{"formula": "rhombohedral lanthanum cobalt silicide (La2CoSi)", "sg": "R3m, No. 160", "xc": "r2SCAN", "DOS within ~0.4 eV of EF [states/eV per atom]": 1.062}
{"formula": "Nb3Au2", "sg": "I4/mmm", "case": "Lu substituting for Nb (next to 5 Au and 9 Nb), 1 in 15", "xc": "PBEsol", "DOS within ~0.4 eV of EF [states/eV per atom]": 0.687}
{"formula": "Ru6RhAl7", "sg": "P4/mmm", "xc": "BEEF-vdW", "DOS within ~0.4 eV of EF [states/eV per atom]": 0.692}
{"formula": "TaNbCu3Al3", "sg": "P4mm", "case": "neutral Cu vacancy (next to 4 Al, 4 Cu and 4 Nb), 32-atom cell", "xc": "HSE06", "DOS within ~0.4 eV of EF [states/eV per atom]": 0.388}
{"formula": "Hf2Ti3CN4", "sg": "I4mm", "xc": "r2SCAN", "DOS within ~0.4 eV of EF [states/eV per atom]": 0.358}
{"formula": "rhombohedral hafnium niobium vanadium carbide (Hf2Nb2VC5)", "sg": "R-3m, No. 166", "xc": "BEEF-vdW", "DOS within ~0.4 eV of EF [states/eV per atom]": 0.336}
{"formula": "hexagonal Ba-Pd-Ga compound BaPdGa", "sg": "P63/mmc, No. 194", "case": "Sr dopant on a Ba site, 12.5% Sr substitution", "xc": "r2SCAN", "DOS within ~0.4 eV of EF [states/eV per atom]": 0.759}
{"formula": "YIr2Si2", "sg": "P4/nmm", "case": "neutral Si vacancy (5-fold site), 30-atom cell", "xc": "r2SCAN", "DOS within ~0.4 eV of EF [states/eV per atom]": 0.469}
{"formula": "α-AuTi", "case": "In dopant on a Ti site, 1-in-16 replacement", "xc": "PBEsol", "DOS within ~0.4 eV of EF [states/eV per atom]": 0.647}
{"formula": "PdAu14In", "sg": "Amm2", "case": "neutral Pd-on-Au antisite (site 3 of 7), 32-atom cell", "xc": "HSE06", "DOS within ~0.4 eV of EF [states/eV per atom]": 0.227}
{"formula": "rhombohedral Ba-Mg-Al compound Ba2Mg3Al", "sg": "R-3m, No. 166", "xc": "SCAN", "DOS within ~0.4 eV of EF [states/eV per atom]": 0.773}
{"formula": "cubic yttrium aluminum oxide (Y3AlO)", "sg": "Pm-3m, No. 221", "case": "neutral Al antisite on the Y site, 40-atom supercell", "xc": "LDA", "DOS within ~0.4 eV of EF [states/eV per atom]": 0.575}
{"formula": "orthorhombic Ni-Au-Cu compound NiAu5Cu6", "sg": "Cmmm, No. 65", "case": "neutral Au monovacancy (site 2 of 3), 36-atom supercell", "xc": "HISS", "DOS within ~0.4 eV of EF [states/eV per atom]": 0.211}
{"formula": "LaGeI", "sg": "P-3m1", "case": "neutral Ge vacancy, 24-atom cell", "xc": "rev-vdW-DF2", "remark": "doubtful", "DOS within ~0.4 eV of EF [states/eV per atom]": 0.366}
{"formula": "orthorhombic yttrium nickel aluminum silicide (Y2Ni4AlSi3)", "sg": "C222, No. 21", "case": "Ge dopant on a Si site (4-fold site), 1-in-9 replacement", "xc": "r²SCAN+SOC", "DOS within ~0.4 eV of EF [states/eV per atom]": 0.561}
{"formula": "tetragonal strontium titanium oxide (Sr3Ti2O6)", "sg": "I4/mmm, No. 139", "xc": "r2SCAN", "DOS within ~0.4 eV of EF [states/eV per atom]": 0.333}
{"formula": "rhombohedral titanium chromium nitride (Ti4CrN5)", "sg": "R-3m, No. 166", "case": "O dopant on a N site (site 3 of 3), 20% O substitution", "xc": "r2SCAN", "DOS within ~0.4 eV of EF [states/eV per atom]": 0.368, "electron spin polarization in an energy window around EF [%]": 0.56, "M_tot per cell [μ_B]": 2.963, "maximum spin magnetic moment on a single atom [μ_B]": 2.499}
{"formula": "TiVPd4", "sg": "C2/m", "xc": "PBEsol", "remark": "doubtful: it relaxed to a cell whose proportions differ from the given one's by over 8%", "DOS within ~0.4 eV of EF [states/eV per atom]": 0.838, "mixing energy relative to VPd2 and TiPd2 in the Immm structure [meV/atom]": 8.346}
{"formula": "tetragonal Sr-Cu-In-Sn compound Sr2Cu3InSn4", "sg": "P-4m2, No. 115", "case": "Li dopant on a Cu site (5-fold site), 1-in-12 replacement", "xc": "HISS", "DOS within ~0.4 eV of EF [states/eV per atom]": 0.257}
{"formula": "NbSi", "sg": "P213", "case": "neutral Si vacancy, 32-atom cell", "xc": "LDA", "DOS within ~0.4 eV of EF [states/eV per atom]": 0.583}
{"formula": "SrPtIn4", "sg": "P21/m", "xc": "HSE06", "DOS within ~0.4 eV of EF [states/eV per atom]": 0.313}
{"formula": "CaIrO3", "sg": "Cmcm", "case": "Cl substituting for O (4-fold site), 1 in 18", "xc": "PBEsol", "DOS within ~0.4 eV of EF [states/eV per atom]": 0.522}
{"formula": "orthorhombic zirconium cobalt silicide (Zr3CoSi2)", "sg": "Pnma, No. 62", "xc": "r2SCAN", "DOS within ~0.4 eV of EF [states/eV per atom]": 0.648}
{"formula": "rhombohedral iron oxide (Fe2O3)", "sg": "R-3c, No. 167", "case": "W dopant on a Fe site, 1-in-16 replacement", "xc": "WC", "DOS within ~0.4 eV of EF [states/eV per atom]": 0.699, "electron spin polarization in an energy window around EF [%]": -41.87, "M_tot per cell [μ_B]": 34.4, "maximum spin magnetic moment on a single atom [μ_B]": 3.472}
{"formula": "cubic gold copper silicide (AuCuSi)", "sg": "F-43m, No. 216", "xc": "LDA", "remark": "doubtful", "DOS within ~0.4 eV of EF [states/eV per atom]": 0.390}
{"formula": "CsCl-type InPd", "xc": "r2SCAN", "DOS within ~0.4 eV of EF [states/eV per atom]": 0.317}
{"formula": "orthorhombic titanium arsenide (Ti2As)", "sg": "Pnma, No. 62", "case": "Ga dopant on an As site, 1-in-8 replacement", "xc": "r2SCAN", "DOS within ~0.4 eV of EF [states/eV per atom]": 0.852}
{"formula": "θ-TaN", "sg": "P-6m2, No. 187", "case": "Pd dopant on a Ta site, 12.5% Pd substitution", "xc": "HSEsol", "DOS within ~0.4 eV of EF [states/eV per atom]": 0.215}
{"formula": "tetragonal Pd-Cu-Sn compound Pd2CuSn", "sg": "P4/mmm, No. 123", "case": "neutral Sn monovacancy, 32-atom supercell", "xc": "r2SCAN", "remark": "doubtful: the average over energy may be far from the value at the Fermi level itself, and can even change the other way", "DOS within ~0.4 eV of EF [states/eV per atom]": 0.324}
{"formula": "orthorhombic titanium niobium silicide (TiNb3Si2)", "sg": "Fmm2, No. 42", "xc": "vdW-DF-cx", "DOS within ~0.4 eV of EF [states/eV per atom]": 0.704}
{"formula": "TiW5AlCu", "sg": "Pmm2", "xc": "PBEsol", "DOS within ~0.4 eV of EF [states/eV per atom]": 0.880, "mixing energy relative to TiW5Al2 and TiW5Cu2 in the P-4m2 structure [meV/atom]": 18.36}
{"formula": "monoclinic copper chromium tantalum sulfide (Cu2Cr3TaS8)", "sg": "P2/m, No. 10", "case": "Co dopant on a Cu site, 1-in-4 replacement", "xc": "N12", "remark": "not the ground state", "DOS within ~0.4 eV of EF [states/eV per atom]": 0.352, "electron spin polarization in an energy window around EF [%]": 11.43, "M_tot per cell [μ_B]": 19.5, "maximum spin magnetic moment on a single atom [μ_B]": 2.737}